Calculated properties

We ran r²SCAN on Ta on Si's site in beta-Si3N4 in P63/m (net spin 0 μB at charge +1 and 1 μB at charge 0) and found that its generalised configuration coordinate offset ΔQ between the +1 and 0 charge states is 1.86 amu^½ Å and its largest atomic displacement between the +1 and 0 charge states is 0.12 angstrom. We ran HSE on tetragonal SrOs2P2 in I4/mmm (r²SCAN geometry) and found that its ρλ along the a axis at constant λ is 21.6 ×10⁻¹⁶ Ω m², its product of bulk resistivity and electron mean free path for current along c, with constant mean free path is 24.2 ×10⁻¹⁶ Ω m² and its product of bulk resistivity and electron mean free path ρ0λ (constant λ, conductivity averaged over directions) is 22.4 ×10⁻¹⁶ Ω m². When an O atom (neighbours Ga at 1.87 Å (which has 5 O), In at 2.09 Å (4 O), In at 2.19 Å (5 O); 1.52 Å from the defect) at an O vacancy (charge +2; the missing O was bonded to 2 In, 1 Ga and 1 Zn; nearest metals In at 2.1 Å, Zn at 2.4 Å, Ga at 2.4 Å, In at 2.7 Å and In at 3.5 Å) in amorphous In-Ga-Zn oxide (In:Ga:Zn = 2:1:1) is calculated with r²SCAN (remark: such values missed their lab check; a learned potential made the glass; the structure isn't a minimum in HSE06), the ¹⁷O quadrupole coupling C_Q (eQV_zz/h) is 4.93 MHz and the ηQ is 0.56. When a single H_Si defect in the first atomic layer of Co/Si-terminated CoSi(100) (H sits at the side of the vacancy, whose formation is included) is calculated with RPBE on rescaled rev-vdW-DF2 geometries (remark: the same calculation in rev-vdW-DF2 missed its lab check on pure metals; the clean slab may be magnetic; run without spin, though it may be magnetic), the substitution energy (H taken from gaseous ½ H2, Si returned to solid Si) is 1.66 eV. We ran PBEsol (partly with r²SCAN force constants) + T-matrix and Boltzmann transport on a phosphorus-for-gallium substitution in beta-gallium sesquioxide in C2/m (1 × 10²⁰ defects per cm³ on tetrahedral gallium sites, each of charge +2, excluding scattering by free electrons and holes, mean over crystal directions) (remark: the same calculation in r2SCAN missed its lab check on dopants that give free carriers; the defect's scattering is probably a little low) and found that its κL at 200 K is 22.1 W m-1 K-1, its κL at 400 K is 10.8 W m-1 K-1 and its κL at 600 K is 7.26 W m-1 K-1. We ran PBEsol ΔSCF on HSE06 geometries on a Si atom (bonded to 1 H at 1.48 Å, 1 O at 1.62 Å and 2 Si at 2.30 to 2.31 Å; bonded to the added H; 2.3 Å into the Si from the interface) at a regular Si-Si bond with added H (charge 0; spin moment 1 μB; 1.8 Å into the Si from the interface) in a stack of SiO2 on Si(001) (model 2) (remark: atoms' shifts narrowly missed their lab check; one small model of the interface; atoms move off their sites; the passivant doesn't stay bonded at the defect; the named bond stays whole, and another breaks; the frozen core made Si's shifts 12% too large in test molecules) and found that its Si 2p binding-energy shift excluding final-state screening, vs. the same atom with no defect is -0.70 eV and its Si 2p chemical shift due to final-state effects, relative to the same atom in the defect-free system is 0.31 eV. When a hydrogen interstitial in gallium monophosphide (GaP) (charge 0, spin 1/2, about C3v symmetry, nucleus: P with 4 Ga at 2.36 to 2.37 Å, 2.37 Å from the atom with the most spin, mean of 3 alike) is calculated with r²SCAN on HSE06 geometries (remark: this charge is never the stable one), the Voronoi spin population of the atom is 0.042 electrons. We ran GGA-PBEsol on the band of the bend of OH bonded to three Al (the higher in wavenumber of 2 such; 7 modes per cell) on hydroxylated α-Al2O3(0001) with terminal and bridging OH densities of 5.1 and 5.1 nm⁻² (1.4 nm² surface cell) (remark: not checked against measurements; rough, from few k-points) and found that its IR intensity per cell summed over both in-plane directions is 1800 km/mol. When C54 TiSi2(001) under a thin melt-quenched TaN layer (layer of 45 atoms per nm², mean of 2 samples, 157 Å² surface cell, with a the shortest axis and c the longest) is calculated with PBEsol + Boltzmann transport (remark: the same calculation in r2SCAN missed its lab check on pure metals; a learned potential made the layer; the bare face reconstructs in this cell), the diffuse scattering fraction 1 - p (0 for specular scattering) is 0.809, the surface-scattering contribution to the resistivity–thickness product per surface, thick-film limit, averaged over current directions is 13.34 μΩ cm nm, the one surface's contribution to (ρ − ρ0)d in a thick film with current along [100] is 14.85 μΩ cm nm and the one surface's contribution to (ρ − ρ0)d in a thick film with current along [010] is 11.82 μΩ cm nm. We ran ωB97M-V//ωB97X-D3(BJ) on the gas-phase dissociative ionization e⁻ + ZnMe(NEtMe) → ZnMe + NEtMe⁺ (rearranged) + 2 e⁻ (remark: not checked against measurements) and found that its thermochemical onset at 0 K is 8.19 eV. When an In atom (bonded to 4 O at 2.05 to 2.10 Å) in a-InGaZnO4 at a low density of 5.24 g/cm³ (non-defective cell, melt-quench realization 5) is calculated with r²SCAN with semicore states (remark: such values missed their lab check, which had only other elements; a learned potential made the glass), the C_Q(¹¹⁵In) is 344 MHz. When the gas-phase dissociation ZnCl2(NHMe2) → ZnCl(NHMe2) + Cl is calculated with PBE0-D3(BJ)//ωB97X-D3(BJ) (remark: not checked against measurements), the BDE at 0 K is 4.62 eV.